First-principles data

When the (101) surface of MnCo5 (P4/mmm) (9.5 Å film) is calculated with DFT (r2SCAN) (remark: doubtful: it includes the strain energy of another functional's geometry), the surface energy is 2.6 J m⁻².
We ran DFT (r2SCAN) on the (101) surface of Hf1 Sb2 (I4/mcm, No. 140) (6.8 Å thick) and found that its surface energy is 0.8 J m⁻².
When the (11-20) surface of Br6 K1 Na1 Te1 (P312, No. 149) (14.7 Å thick) is calculated with DFT (LDA) (remark: doubtful: it includes the strain energy of another functional's geometry), the surface energy is 0.3 J m⁻².
We ran MS-B86bl on the (10-11) surface of P1 Sr2 (R-3m, No. 166) (11.2 Å thick) (remark: doubtful: it includes the strain energy of another functional's geometry) and found that its surface energy is 0.4 J m⁻².